## As$_{2}$Se$_{3}$ in the amorphous state, one CO molecule, static structure, most stable location in one simulation box, center-to-nearest-atom distance in undisturbed glass: 3.2 Å, shortest contact: O···As 3.23 Å
r2SCAN+rVV10 results
remark: a learned potential made the glass
harmonic wavenumber ν̃ of the highest-frequency guest mode in a rigid glass matrix: 2130 cm⁻¹
harmonic wavenumber ν̃ of the 2nd highest guest mode in a rigid glass matrix: 150 cm⁻¹
3rd highest harmonic eigenfrequency of the guest with the glass immobilised: 120 cm⁻¹
4th highest harmonic frequency from the guest-only partial Hessian: 80 cm⁻¹
5th highest harmonic frequency from the guest-only partial Hessian: 70 cm⁻¹
6th highest harmonic frequency from the guest-only partial Hessian: 40 cm⁻¹

## otherwise bare AlN(10-10), reaction Ga(CH3)2* → GaCH3* + CH3* (decomposition of an adsorbed fragment; the group's CH3 moves to a surface Al atom that is three or more bonds from its site, and its Ga atom bonds to a surface N atom that is two bonds from its site) at two bonded surface atoms (Al-H and N-Ga(CH3)2), A = 1.23 nm² per surface cell
ωB97M-V//r2SCAN+rVV10 results
remark: not checked against measurements
reaction energy (ΔE$_{rxn}$): -0.01 eV
ΔE$_{r}$ to the product at the lowest-energy site found: -0.21 eV

## a-InZnO (In:Zn = 1:2), Zn atom (bonded to 4 O; 3.82 Å from the defect) at an O vacancy with one H 2.6 Å away (charge -1; as H on metal; the missing O was bonded to 2 In and 1 Zn; the metals nearest to the vacant site are Zn at 1.7 Å, In at 1.7 Å, In at 1.9 Å, In at 3.2 Å and Zn at 3.7 Å)
r2SCAN results
remark: not checked against measurements; a learned potential made the glass; metals trap two of the electrons, and in HSE06 such forms are almost never as stable as charge +1; without the cell's charged background, about 0.2 eV higher per unit of positive charge; with the core hole its sign may differ
initial-state contribution to the Zn 1s binding energy shift from the average over Zn atoms in the defect-free film: -0.21 eV
initial-state zinc 1s core-electron binding energy minus that of the same atom without the defect: -0.31 eV

## boundary diffusion of S along the commensurate (coincidence) Ir(111)/3C-SiC(111) interface, Si termination, periodic interface cell with 4:3 surface cells, 30° between the lattices, SiC strain 1.9% × 1.9%
r2SCAN results
remark: this method missed its lab check; an idealized interface
ΔE$_{sub}$ of S relative to the most stable S state there: 0.00 eV
E(S_Ir + V_Ir pair) − E(most stable S state there): 0.37 eV
energy penalty for S as an interstitial or interstitialcy relative to its most stable state there: 1.52 eV